First-principles data

DFT (r2SCAN) run on TaAlB4 (space group P6/mmm) finished: magnetic moment per atom = 0.00 μB per atom
DFT (r2SCAN) run on AlAcO3 (space group Pm-3m) finished: magnetic moment per atom = 0.00 μB per atom
DFT (r2SCAN) run on La3Co4Ge2Si2 (space group I4/mmm) finished: magnetic moment per atom = 0.00 μB per atom
DFT (r2SCAN) run on Pd4Pb intermetallic (space group I4/m, no. 87) finished: magnetic moment per atom = 0.00 μB per atom
DFT (r2SCAN) run on La2PdAu intermetallic (space group Pmma, no. 51) finished: magnetic moment per atom = 0.00 μB per atom
DFT (r2SCAN) run on Tl2TiF6 (thallium titanium fluoride) (space group P-3m1, no. 164) finished: magnetic moment per atom = 0.00 μB per atom
DFT (r2SCAN) run on RhAuAl2 intermetallic (space group Fm-3m, no. 225) finished: magnetic moment per atom = 0.00 μB per atom
r²SCAN+rVV10 run on BaCa (space group Pm-3m) finished: magnetic moment per atom = 0.00 μB per atom
DFT (r2SCAN) run on ZrSiTe (space group I4/mmm, no. 139) finished: magnetic moment per atom = 0.00 μB per atom
DFT (r2SCAN) run on BaGaSnH (barium gallium tin hydride) (space group P3m1, no. 156) finished: magnetic moment per atom = 0.00 μB per atom
DFT (r2SCAN) run on Bi2GeO5 (space group Cmc21, no. 36) finished: magnetic moment per atom = 0.00 μB per atom
DFT (r2SCAN) run on AlWReO8 (aluminum tungsten rhenium oxide) (space group Cm, no. 8) finished: magnetic moment per atom = 0.00 μB per atom
DFT (LDA) run on NaLi2Au intermetallic (space group Fm-3m, no. 225) finished: magnetic moment per atom = 0.00 μB per atom
DFT (r2SCAN) run on Cs3C8 (cesium carbide) (space group R-3m, no. 166) finished: magnetic moment per atom = 0.00 μB per atom
r²SCAN+rVV10 run on VRuSb (vanadium ruthenium antimonide) (space group I4mm, no. 107) finished: magnetic moment per atom = 0.00 μB per atom
DFT (r2SCAN) run on GaRh3Te6 (gallium rhodium telluride) (space group P-31m, no. 162) finished: magnetic moment per atom = 0.00 μB per atom